First-principles data

LaMnSi₃ (Fmm2); MACE-MPA-0 (machine-learned potential); average volume per atom 17.8 A^3/atom
SrHfV₂O₈ (P3̄m1); HSE; calculated band gap 4.79 eV
ordered Sc₀.₇₅Al₀.₂₅N (Pmmn); DFT-LDA (remark: doubtful: the gap is so narrow that the bands may be crossed or inverted); calculated band gap 0.14 eV
TaTiFe₄ (F4̄3m); SevenNet-0 (machine-learned potential); lowest ω_opt(Γ) (< 0 if imaginary) 93.08 cm-1
BaIn₂ (Imma); r²SCAN; lattice constant a 5.277 angstrom; b-axis length 8.610 angstrom; unit-cell parameter c 8.613 angstrom; crystal density 6.229 g cm⁻³; mean distance to the closest neighbouring atom 3.190 angstrom; distance from barium to the closest atom in its first coordination shell 3.551 angstrom
CdB2GeO6 (R-3); HLE16; mean clamped-ion dielectric constant 3.059; mean long-wavelength refractive index 1.749; birefringence (ne − no) -0.140
Ta₂ZrV₂N₅ (P3m1), at the lattice parameters of Ta₂NbV₂N₅; GGA-PBEsol; ρ(300 K) 26.6 micro-ohm cm
PbZnS2 (Pmn21), at 1 GPa; r2SCAN+rVV10; calculated minimum direct band gap 1.239 eV
Ti₂RuSi₂ (Immm), +1.6% biaxial strain in (001), no Poisson relaxation; r²SCAN; lowest ω_opt(Γ) (< 0 if imaginary) 146.8 cm-1
Mg4Rh3Cu (R-3m); GGA-PBEsol; DOS within ~0.2 eV of EF 0.354 states/eV per atom; GH 55.23 GPa; VRH-averaged elastic modulus E 142.8 GPa; C11 205.4 GPa; C12 78.24 GPa; C13 59.84 GPa
ordered Al₀.₇₅Ga₀.₂₅O (P1), uniaxial strain ∥ [001]: +1.2%; r²SCAN; lowest ω_opt(Γ) (< 0 if imaginary) 149.3 cm-1; mean clamped-ion dielectric constant 3.899; mean long-wavelength refractive index 1.975
HgSbS₃ (Cmc2₁), at the lattice parameters of InSbS₃; r2SCAN+D3(BJ) (remark: doubtful: differences from other cells or methods may come from unequal k-meshes, smearings or other settings; without LO-TO splitting); highest phonon wavenumber at q = 0 (without LO–TO splitting) 347 cm-1
Mg₂LaCdP₃ (P6₃/mmc); HSE; average volume per atom 23.9 A^3/atom
Co₄ZrTaSi₄ (Cmmm), +0.8% (001) biaxial strain; GGA-PBEsol; average volume per atom 12.9 A^3/atom
LiSrZnF6 (P312), -0.75% biaxial strain in the (0001) plane; MN15-L; DOS within ~0.2 eV of EF 1.000 states/eV per atom
Nb2W3C2N3 (P-6m2); r²SCAN; DOS within ~0.2 eV of EF 0.233 states/eV per atom